When strontium calcium oxide (Sr2CaO3) [P-3m1] ((0001) plane strained biaxially by -1%) is calculated with DFT-r2SCAN, the energy relative to the unstrained cell is 2.268 meV/atom and the mean in-plane stress, positive in tension is -2.068 GPa. When rutile SnO2 [P4_2/mnm] (+3.6% (110) biaxial strain, out-of-plane dimension fixed) is calculated with PET-OMAD-S (machine-learned potential), the energy relative to the unstrained cell is 45.31 meV/atom and the mean in-plane stress, positive in tension is 15.12 GPa. When magnesium zinc oxide (Mg3ZnO4) [P3m1] (uniaxially strained by +2% along [0001], zero transverse strain) is calculated with rigid-ion Morse (force field), the energy relative to the unstrained cell is 2.722 meV/atom and the uniaxial stress, positive in tension is 3.655 GPa. We ran DFT-HSE06 on YScAu2Ge2 [P3m1] (-0.8% biaxial strain in the (0001) plane) and found that its energy relative to the unstrained cell is 2.111 meV/atom and its mean in-plane stress, positive in tension is -2.120 GPa. When As1 Na1 O4 Zn1 [I-4] (+2% [100] uniaxial strain) is calculated with SevenNet-l3i5 (machine-learned potential), the energy relative to the unstrained cell is 0.694 meV/atom and the uniaxial stress, positive in tension is 0.739 GPa. When Cd1 Mg1 S1 Se1 [R3m] (+1.5% (0001) biaxial strain, out-of-plane dimension fixed) is calculated with DFT-r2SCAN, the energy relative to the unstrained cell is 4.437 meV/atom and the mean in-plane stress, positive in tension is 1.784 GPa. We ran PET-OMAD-S (machine-learned potential) on copper indium gallium sulfide (Cu2InGaS4) [I-4] (-1.5% [110] uniaxial strain) and found that its energy relative to the unstrained cell is 1.081 meV/atom and its uniaxial stress, positive in tension is -1.169 GPa. When As2 Cd1 P2 Sn2 Zn1 [C2] (+3% [001] uniaxial strain) is calculated with DFT-PBEsol, the energy relative to the unstrained cell is 3.800 meV/atom and the uniaxial stress, positive in tension is 1.666 GPa. When zinc-blende SiGe ((110) plane strained biaxially by +2%) is calculated with Tersoff (force field), the energy relative to the unstrained cell is 9.720 meV/atom and the mean in-plane stress, positive in tension is 3.545 GPa. When Cs4AuHCl2 [P2/m] (+0.5% uniaxial strain along [010]) is calculated with DFT-PBEsol, the energy relative to the unstrained cell is 0.035 meV/atom and the uniaxial stress, positive in tension is 0.055 GPa. When Al1 Ga3 N3 P1 [Pm] (+1.6% [100] uniaxial strain) is calculated with DFT-r2SCAN, the energy relative to the unstrained cell is 3.075 meV/atom and the uniaxial stress, positive in tension is 4.714 GPa. We ran DFT-r2SCAN on Al2 Ga1 P2 Sb1 [I-4m2] (-2.4% [001] uniaxial strain) and found that its energy relative to the unstrained cell is 3.466 meV/atom and its uniaxial stress, positive in tension is -1.913 GPa. When Ba6 S2 Se3 Te1 [C2/m] ((001) plane strained biaxially by -2%) is calculated with DFT-r2SCAN, the energy relative to the unstrained cell is 7.586 meV/atom and the mean in-plane stress, positive in tension is -1.703 GPa. We ran DFT-PBEsol on Al5 As1 In1 Sb5 [P3m1] ((11-20) plane strained biaxially by +1.5%) and found that its energy relative to the unstrained cell is 4.370 meV/atom and its mean in-plane stress, positive in tension is 1.591 GPa. When Al2 As1 B1 P2 [I-4m2] (-2.4% (001) biaxial strain, out-of-plane dimension fixed) is calculated with DFT-r2SCAN, the energy relative to the unstrained cell is 15.20 meV/atom and the mean in-plane stress, positive in tension is -5.848 GPa. When S1 Se1 Zn2 [P-4m2] (+2.4% (001) biaxial strain, out-of-plane dimension fixed) is calculated with PET-OMAD-S (machine-learned potential), the energy relative to the unstrained cell is 10.62 meV/atom and the mean in-plane stress, positive in tension is 3.248 GPa. When zinc molybdenum nitride (ZnMoN2) [P6_3/mmc] ((0001) plane strained biaxially by +1%) is calculated with DFT (LDA), the energy relative to the unstrained cell is 3.996 meV/atom and the mean in-plane stress, positive in tension is 6.596 GPa. We ran rVV10 on Ga1 Ge1 Te1 [C2/m] (+1.5% [100] uniaxial strain) (remark: doubtful: it relaxed to a cell whose proportions differ from the given one's by over 8%) and found that its energy relative to the unstrained cell is 1.433 meV/atom and its uniaxial stress, positive in tension is 1.043 GPa. When S2 Se1 Te1 W2 [Cm] (+1% [001] uniaxial strain) is calculated with r2SCAN+rVV10, the energy relative to the unstrained cell is 1.220 meV/atom and the uniaxial stress, positive in tension is 1.885 GPa. When Sn3ZnO4 [Amm2] (-3% biaxial strain in the (001) plane, other dimensions held) is calculated with rVV10, the energy relative to the unstrained cell is 17.74 meV/atom and the mean in-plane stress, positive in tension is -5.474 GPa. When B1 In2 P3 [I-4m2] (+3% [001] uniaxial strain) is calculated with DFT-r2SCAN, the energy relative to the unstrained cell is 6.904 meV/atom and the uniaxial stress, positive in tension is 3.765 GPa. We ran PET-MAD-S 1.6 (machine-learned potential) on Bi2O2Se [I4/mmm] (+3% biaxial strain in the (110) plane) and found that its energy relative to the unstrained cell is 15.48 meV/atom and its mean in-plane stress, positive in tension is 4.206 GPa. We ran PET-MAD-S 1.6 (machine-learned potential) on delafossite ScCuO2 [R-3m] (-1.2% [0001] uniaxial strain) and found that its energy relative to the unstrained cell is 1.927 meV/atom and its uniaxial stress, positive in tension is -4.045 GPa. When silver lead oxide (Ag2PbO2) [C2/c] ((010) plane strained biaxially by -2.4%) is calculated with DFT-PBEsol, the energy relative to the unstrained cell is 5.613 meV/atom and the mean in-plane stress, positive in tension is -2.224 GPa.